Task: estimate the PBEsol result for Ni₃CoFe₄B₄ (Amm2, No. 38).
Answer: density of states within about 0.4 eV of the Fermi level 0.908 states/eV per atom, spin polarisation near the Fermi level -23.79 % and largest spin moment on one atom 1.672 μB

Q: What does r2SCAN give for a neutral Ti interstitial in Ti7MoC4 (R3m) (24-atom cell)?
A: The density of states within about 0.4 eV of the Fermi level is 0.578 states/eV per atom.

Q: What does OFR2 give for substitutional W on the Nb site (WNb) in NbTiSi₄ (C2/m, No. 12) (25% W-doped)?
A: The density of states within about 0.4 eV of the Fermi level is 0.419 states/eV per atom.

Q: What does r2SCAN+rVV10+SOC give for Sn₃In₂Ba₃ (P2₁/m, No. 11)?
A: The density of states within about 0.4 eV of the Fermi level is 0.355 states/eV per atom.

Q: What does r2SCAN-L give for substitutional Cd on the Pd site (CdPd) in PdCa₃Ba (Pm3̄m, No. 221) (1 out of 8)?
A: The density of states within about 0.4 eV of the Fermi level is 0.923 states/eV per atom.

Task: estimate the PBEsol result for substitutional Li on the Zn site (LiZn) in Al₂ZnCu₄Ti (P4/mmm, No. 123) (1 out of 4).
Answer: density of states within about 0.4 eV of the Fermi level 0.387 states/eV per atom

Task: estimate the PBEsol result for substitutional Cd on the Co site (CdCo) in B2 FeCo (Pm3̄m, No. 221) (1 out of 16).
Answer: density of states within about 0.4 eV of the Fermi level 0.872 states/eV per atom, spin polarisation near the Fermi level -63.60 %, net spin moment of the cell 69.38 μB and largest spin moment on one atom 2.726 μB

Q: What does r2SCAN give for substitutional Si on the Ga site (SiGa) in GaRh₇ (Fm3̄m, No. 225) (1 out of 4)?
A: The density of states within about 0.4 eV of the Fermi level is 0.979 states/eV per atom.

Task: estimate the r2SCAN result for Sn₂Ti₂SSe₇ (Cm, No. 8).
Answer: density of states within about 0.4 eV of the Fermi level 0.261 states/eV per atom

Q: What does r2SCAN give for Co₂YbSi₂ (Fmmm, No. 69)?
A: The density of states within about 0.4 eV of the Fermi level is 0.424 states/eV per atom.

Task: estimate the r2SCAN result for MoNb₅ (C2/m, No. 12).
Answer: density of states within about 0.4 eV of the Fermi level 1.140 states/eV per atom

Task: estimate the r2SCAN result for substitutional In on the Sb site (InSb) in AuSb (Pnma, No. 62) (1 out of 16).
Answer: density of states within about 0.4 eV of the Fermi level 0.359 states/eV per atom